Computed values

At the r2SCAN+rVV10 level, calcite LuBO<sub>3</sub> in R-3c, rhombohedral shows a volumetric mass density of 6.96 g cm⁻³, an E<sub>hull</sub> (compound itself excluded from the hull) of 21 meV per atom and an E<sub>coh</sub> per atom of 7.25 eV atom⁻¹. Experimentally, LuBO3 (phase not stated) has a density of 6.9 g/cm³.
At the r2SCAN level, LuIr<sub>3</sub>B<sub>2</sub> in P6/mmm, hexagonal shows a volumetric mass density of 16.25 g cm⁻³, an E<sub>coh</sub> per atom of 7.08 eV atom⁻¹ and an electronic DOS g(E<sub>F</sub>) of 0.28 per eV per atom.
According to r2SCAN, Mg<sub>2</sub>NI in P2<sub>1</sub>/c, monoclinic has a formation energy of -1.00 eV atom⁻¹.
According to r2SCAN+rVV10, AuAlS2 in I-42d has an atomic volume of 20.6 Å3/atom.
According to r2SCAN+U+rVV10, Cs<sub>2</sub>FeAuCl<sub>6</sub> in I4/mmm, tetragonal has a formation energy of -1.43 eV atom⁻¹.
At the r2SCAN+rVV10 level, Co3TiSe4 in P-4 shows an atomic volume of 21.1 Å3/atom.
According to r2SCAN+D4, P<sub>2</sub>NH<sub>2</sub>S<sub>3</sub> in P1, triclinic has an atomic volume of 18.9 Å3/atom.
At the r2SCAN+rVV10 level, LiH2AsO4 in P1 shows a volumetric mass density of 2.98 g cm⁻³ and an E<sub>coh</sub> per atom of 4.05 eV atom⁻¹.